Pd7AlGe2 in I4/mmm, (100) surface, 4.0 Å film by DFT (LDA) -> work function 4.81 eV
MnSnSe4 in P2/m, No. 10, ultrathin sheet, 3 layers by r²SCAN+rVV10 (remark: doubtful) -> work function 5.87 eV